DFT results

iridium oxide (IrO₃) in R3̄c, no. 167 by r2SCAN -> mass per unit volume 9.37 g/cm³, ΔE vs. competing phases 110 meV atom⁻¹, cohesive energy per atom 4.52 eV per atom, D(EF) 0.44 per eV per atom
Ti₈Nb₃SbO₂₆ in P2/m, no. 10 by r2SCAN -> mass per unit volume 4.12 g/cm³, ΔE vs. competing phases 30 meV atom⁻¹, cohesive energy per atom 6.51 eV per atom
YTh3C4 in R-3m by r2SCAN -> mass per unit volume 9.36 g/cm³, ΔE vs. competing phases 67 meV atom⁻¹, cohesive energy per atom 6.91 eV per atom, D(EF) 0.60 per eV per atom
rhombohedral SmAlO₃ by r2SCAN -> mass per unit volume 7.21 g/cm³, ΔE vs. competing phases -36 meV atom⁻¹ [experiment: SmAlO3 (tetragonal): density 7.153 g/cm³ (X-ray density, X-ray powder diffraction)]